First-principles data

Formula, Space group, Case, Functional, Remark, E_surf [J/m^2]
wurtzite MnN, -, (0001) facet, r2SCAN, -, 1.21
tetragonal Cs2Rb4O, "I4/mmm, no. 139", (110) facet, r2SCAN, -, 0.08
rhombohedral Li4ZnGa2, "R-3m, no. 166", (10-11) facet, r2SCAN, -, 0.59
orthorhombic GaSe, "Pnnm, no. 58", (010) facet, r2SCAN, -, 0.33
orthorhombic MgPtGe, "Pnma, no. 62", (210) facet, r2SCAN, -, 0.90
monoclinic In3SbTe3, "Cm, no. 8", (100) facet, r2SCAN+rVV10, may be polar, 0.45
cubic Ra2Pb, "Fm-3m, no. 225", (111) facet, r2SCAN, -, 0.29
ScMgRhSn, F-43m, (100) surface, r2SCAN, may be polar, 1.17
tetragonal CdAs2, "I4122, no. 98", (110) facet, r2SCAN, -, 0.60
tetragonal Li2ZnSnTe4, "I-4, no. 82", (211) facet, r2SCAN+rVV10, -, 0.48
A15 W3Si, -, (321) facet, r2SCAN, -, 2.91
tetragonal VMn7Co4Zn2Ga2, "P-42m, no. 111", (201) facet, r2SCAN, -, 2.06
TaOF2, P4/mmm, (210) surface, r2SCAN+rVV10, -, 0.27
hexagonal AcIn3, "P63/mmc, no. 194", (30-31) facet, r2SCAN+rVV10, -, 0.92
orthorhombic HBO2, "Pna21, no. 33", (010) facet, r2SCAN, -, 0.15
TiMo2ZnC2, P63/mmc, (0001) surface, r2SCAN, -, 1.88
hexagonal Sr2IrIn2As3, "P-6m2, no. 187", (10-11) facet, r2SCAN, -, 0.78
La4O3N, Pm-3m, (110) surface, r2SCAN, -, 1.14
rhombohedral Cu3Zn2S5, "R3m, no. 160", (11-23) facet, r2SCAN, -, 0.58
orthorhombic Fe2Al2SiB6, "Cmmm, no. 65", (061) facet, PBEsol, -, 1.66
monoclinic Nd2O2(SO4), "C2/c, no. 15", (110) facet, r2SCAN+rVV10, -, 1.09
hexagonal W2ReC3, "P-6m2, no. 187", (11-22) facet, r2SCAN, -, 3.98
rhombohedral Bi9Sb4As3, "R-3m, no. 166", (01-15) facet, r2SCAN+rVV10, perhaps lowered by a distortion, 0.36
CuTe, Fm-3m, (311) surface, r2SCAN+rVV10, -, 0.32